compound & symmetry & method & result \\
\hline
AuSn3P2 & I4/mmm & DFT-r2SCAN & field gradient Vzz (Au) -7.61 ×10²¹ V/m²; field gradient's asymmetry (Au) 0.00; quadrupole coupling size (Au) 101 MHz; highest NQR line (Au) 50.3 MHz \\
Hg(ClO4)2·6H2O & No. 164 & r²SCAN+rVV10 & field gradient Vzz (Hg) -2.67 ×10²¹ V/m²; field gradient's asymmetry (Hg) 0.00; quadrupole coupling size (Hg) 25.0 MHz; highest NQR line (Hg) 12.5 MHz \\
Pd4PtAu3 & No. 139 & DFT-r2SCAN & field gradient Vzz (Pt) 5.99 ×10²¹ V/m²; field gradient's asymmetry (Pt) 0.00 \\
Ac2HgO2S2 & No. 164 & r²SCAN+rVV10 & field gradient Vzz (Hg) -76.0 ×10²¹ V/m²; field gradient's asymmetry (Hg) 0.00; quadrupole coupling size (Hg) 711 MHz; highest NQR line (Hg) 356 MHz \\
Mg3PtAg & Cmcm & DFT-r2SCAN & field gradient Vzz (Pt) -3.53 ×10²¹ V/m²; field gradient's asymmetry (Pt) 0.18 \\
SrPtAuAl2 & P4/nmm & DFT-r2SCAN & field gradient Vzz (Au) 8.85 ×10²¹ V/m²; field gradient's asymmetry (Au) 0.00; quadrupole coupling size (Au) 117 MHz; highest NQR line (Au) 58.5 MHz \\
Ba2SrCaNi & P4/mmm & DFT-r2SCAN & field gradient Vzz (Ba) -6.03 ×10²¹ V/m²; field gradient's asymmetry (Ba) 0.92; quadrupole coupling size (Ba) 34.4 MHz; highest NQR line (Ba) 19.5 MHz; field gradient Vzz (Sr) 1.07 ×10²¹ V/m²; field gradient's asymmetry (Sr) 0.00 \\
C12H32Au2Cl8N2O6 & P-1 & r²SCAN+rVV10 & field gradient Vzz (Au) 1.01 ×10²¹ V/m²; field gradient's asymmetry (Au) 0.55 \\
BaPt2Cu3 & P6/mmm & DFT-r2SCAN & field gradient Vzz (Pt) -19.5 ×10²¹ V/m²; field gradient's asymmetry (Pt) 0.00 \\
Nb5Pt & Cmmm & DFT-r2SCAN & field gradient Vzz (Pt) -4.64 ×10²¹ V/m²; field gradient's asymmetry (Pt) 0.51 \\
NaLiHgBr4 & No. 74 & r²SCAN+rVV10 & field gradient Vzz (Hg) 2.82 ×10²¹ V/m²; field gradient's asymmetry (Hg) 0.24; quadrupole coupling size (Hg) 26.4 MHz; highest NQR line (Hg) 13.3 MHz \\
IrI2Br & No. 12 & r²SCAN+rVV10 & field gradient Vzz (Ir) 4.34 ×10²¹ V/m²; field gradient's asymmetry (Ir) 0.57; quadrupole coupling size (Ir) 85.6 MHz; highest NQR line (Ir) 45.0 MHz \\
LaRuPtGe2 & No. 129 & DFT-r2SCAN & field gradient Vzz (Pt) -4.41 ×10²¹ V/m²; field gradient's asymmetry (Pt) 0.00 \\
CuAuZn3 & No. 63 & DFT-r2SCAN & field gradient Vzz (Au) 3.50 ×10²¹ V/m²; field gradient's asymmetry (Au) 0.05 \\
PdAu2Bi & No. 123 & DFT-r2SCAN & field gradient Vzz (Au) -14.7 ×10²¹ V/m²; field gradient's asymmetry (Au) 0.00 \\
Y3Mg3RhAu2 & P-62m & DFT-r2SCAN & field gradient Vzz (Au) 7.18 ×10²¹ V/m²; field gradient's asymmetry (Au) 0.00; quadrupole coupling size (Au) 95.0 MHz; highest NQR line (Au) 47.5 MHz \\
KAuPSe2S & No. 12 & r²SCAN+rVV10 & field gradient Vzz (Au) -47.6 ×10²¹ V/m²; field gradient's asymmetry (Au) 0.05 \\
Sc2IrPd3Sn4 & P-4m2 & DFT-r2SCAN & field gradient Vzz (Ir) -12.4 ×10²¹ V/m²; field gradient's asymmetry (Ir) 0.00 \\
Ba8PtAg2Au & No. 10 & DFT-r2SCAN & field gradient Vzz (Pt) 3.14 ×10²¹ V/m²; field gradient's asymmetry (Pt) 0.43; field gradient Vzz (Au) 3.47 ×10²¹ V/m²; field gradient's asymmetry (Au) 0.92 \\
TiNbIrPt & No. 47 & DFT-r2SCAN & field gradient Vzz (Pt) -4.35 ×10²¹ V/m²; field gradient's asymmetry (Pt) 0.08 \\
PdPtB & Fdd2 & DFT-r2SCAN & field gradient Vzz (Pt) -3.34 ×10²¹ V/m²; field gradient's asymmetry (Pt) 0.61 \\
TaNiRhPt & No. 119 & DFT-r2SCAN & field gradient Vzz (Pt) 8.28 ×10²¹ V/m²; field gradient's asymmetry (Pt) 0.00 \\
CaAuSi & No. 194 & DFT-r2SCAN & field gradient Vzz (Au) 34.2 ×10²¹ V/m²; field gradient's asymmetry (Au) 0.00 \\
Ti2PdPtAl2 & P-6m2 & DFT-r2SCAN & field gradient Vzz (Pt) 20.6 ×10²¹ V/m²; field gradient's asymmetry (Pt) 0.00 \\
Cs2AuIF8 & No. 71 & DFT-r2SCAN & field gradient Vzz (Au) -17.4 ×10²¹ V/m²; field gradient's asymmetry (Au) 0.25 \\
Pd12Pt3Au & P4/mmm & DFT-r2SCAN & field gradient Vzz (Au) 2.28 ×10²¹ V/m²; field gradient's asymmetry (Au) 0.00; quadrupole coupling size (Au) 30.2 MHz; highest NQR line (Au) 15.1 MHz \\
Mg2Ir2B & No. 65 & DFT-r2SCAN & field gradient Vzz (Ir) 22.4 ×10²¹ V/m²; field gradient's asymmetry (Ir) 0.78 \\
RhPtSb6 & No. 12 & r²SCAN+rVV10 & field gradient Vzz (Pt) -3.35 ×10²¹ V/m²; field gradient's asymmetry (Pt) 0.16 \\
Ba2AuAt & No. 166 & r²SCAN+rVV10 & field gradient Vzz (Au) -1.19 ×10²¹ V/m²; field gradient's asymmetry (Au) 0.00 \\
Ta2Pt9In & No. 123 & DFT-r2SCAN & field gradient Vzz (Ta) -0.41 ×10²¹ V/m²; quadrupole coupling size (Ta) 31.2 MHz; highest NQR line (Ta) 6.69 MHz \\
ZrIr4Zn2Sn & P4/mmm & DFT-r2SCAN & field gradient Vzz (Ir) 15.2 ×10²¹ V/m²; field gradient's asymmetry (Ir) 0.11 \\
Mo2PtC & No. 164 & DFT-r2SCAN & field gradient Vzz (Pt) -1.99 ×10²¹ V/m²; field gradient's asymmetry (Pt) 0.00 \\